Simulation summary

Q: What does r2SCAN on r2SCAN+rVV10 geometries give for a substrate-free film of 7 cation layers cut parallel to (0001) from a wurtzite-type AlN crystal (P63mc) (2×2 supercell, 3 × (OH⁻ on the +P face, H⁺ on the −P face), 1 In_Al per 33 Å² cell in the outermost −P cation layer) (remark: the same calculation in r2SCAN+rVV10 missed its lab check)?
A: The segregation energy from the film's middle (negative if favorable) is -0.064 eV per In.